We ran r²SCAN on Al diffusion along the Σ5(210)[001] STGB in fcc Ir (remark: this method missed its lab check) and found that its Q = E_f + E_m along [001] (E_f = 0 if no defect must form) is 2.57 eV, its Q = E_f + E_m along [1-20] (E_f = 0 if no defect must form) is 3.22 eV, its activation energy difference relative to bulk diffusion, along the easiest direction is -1.53 eV and its activation enthalpy of s·δ·D_gb relative to volume diffusion, lowest-energy direction is -1.94 eV.
When Ir_Ge in Ge₄Se₃S (space group P-1) (an ordered alloy, on the 2i site with 1 S + 2 Se neighbours at a mean 2.53 Å, with the pure elements as reservoirs) is calculated with HSE06 (remark: a hybrid suits this metal reservoir poorly; not checked against measurements), the formation energy at the VBM for charge state -3 is 3.85 eV.